a mean-field microkinetic model on RPBE//rev-vdW-DF2 (worse than guessing on published processes) run on thermal ALD of Mo on Mo(321) from Mo((CH3)3CN)2(N(CH3)2)2, then B2H6, doses: 10 Pa for 2 s then 100 Pa for 10 s, with 5 s purges (remark: this model missed its lab check; every site acts as a step edge in the model; the model has no sink for the precursor's carbon, so any that stays limits growth; saturation is unsure, as dense layers rebuild the surface; no growth of Mo, with solid MoB2 favoured; that may be false, as this functional puts deposition too far uphill) finished: net areal density of Mo atoms added per cycle at 100 °C = 0.00 atoms/nm²